silicon (Si) (#227), magnesium interstitial at the 30° Shockley partial, Burgers vector 1/6⟨112⟩, line along ⟨110⟩, glide plane (111), core structure: glide set, with its core atoms paired along the line, one defect per 15.4 Å of line | DFT (r2SCAN) | shortest bond length of Mg at the dislocation core in the +1 charge state 2.74 Å | q_Löwdin(Mg) at the dislocation core, defect charge q = +1 1.37 e | Hirshfeld magnetic moment of Mg at the dislocation core in charge state +1 0.15 μ_B | distance of the lowest-energy site from the dislocation core centre, charge state +1 1.0 Å | excess Voronoi volume, in the undecorated dislocation core, of the lowest-energy site for defect charge +1 3.1 %
an extra Mg atom in organosilicate glass (SiCOH) with two methyl groups to three Si, charge +2, mean over cells' lowest sites | DFT (r2SCAN) (remark: this method missed its lab check; the glass is a bond-switching model) | shortest Mg–X distance (X = any atom) 2.04 Å